crystal; symmetry; system; method; ionisation energy [eV]; experiment
(001) MgH2OCl2 surface; Pnma, no. 62; 16.9 Å film; PBEsol; 5.83; -
(11-20) LiSrP surface; P-6m2, no. 187; 10.6 Å film; HSE06; 3.36; -
(100) α-V2O5 surface; -; 5.3 Å film; HSEsol; 9.45; -
(11-20) HgIn4P4S surface; R3m, no. 160; 6.2 Å film; N12-SX; 5.62; -
Cd2Zn3S2Se3; Imm2; (100) surface, 4.0 Å film; HSE06; 6.23; -
Ga5PAs3Sb; Imm2; (010) surface, 4.0 Å film; PBEsol; 4.80; -
(010) Mg5CdS6 surface; C2/m, no. 12; 5.5 Å film; HSE06; 4.93; -
(001) Rb2CdO2 surface; Pbcn, no. 60; 12.6 Å film; PBEsol+D3; 2.69; -
(010) CuHgSI surface; Pna2_1, no. 33; 8.3 Å film; HISS; 6.34; -
(11-20) CaGeO3 surface; R-3, no. 148; 7.7 Å film; PBEsol; 6.07; -
(110) MgZnTe2 surface; I-42d, no. 122; 11.1 Å film; PBEsol+D3(BJ); 5.52; -
(11-20) YZnAsO surface; R-3m, no. 166; 9.8 Å film; HSE06; 4.37; -
GeSc2Te4; I-4m2; (100) surface, 5.9 Å film; HSE06; 5.27; -
(100) AuGaSe2 surface; Pna2_1, no. 33; 10.1 Å film; HSE06; 5.89; -
(001) NaGaAs surface; C2/m, no. 12; 21.3 Å film; r2SCAN; 2.92; -
(100) ScSeS surface; P-1, no. 2; 14.9 Å film; AM05; 4.39; -
(001) SnS surface; P4/nmm, no. 129; 17.2 Å film; MVS; 4.56; SnS (Pnma): ionisation energy 4.71 eV (single crystal, 300 K, XPS)
(010) SnGe4C surface; Cm, no. 8; 7.6 Å film; PBEsol; 4.49; -
Zr3TiS8; -; sheet; HSE06; 6.96; -
(010) Hf3PTe3 surface; P2_1/m, no. 11; 3.8 Å film; HSE06; 4.34; -
(110) La3NOS2 surface; C2/m, no. 12; 7.8 Å film; vdW-DF; 3.70; -
(110) Ge3Si surface; I-42d, no. 122; 11.9 Å film, hydrogen-capped; HSE06; 4.70; -
(10-10) NaLi2LaP2 surface; P-3m1, no. 164; 11.1 Å film; HISS; 4.44; -
(10-10) MgPb2Se3 surface; P-3m1, no. 164; 10.8 Å film; optB86b-vdW; 4.62; -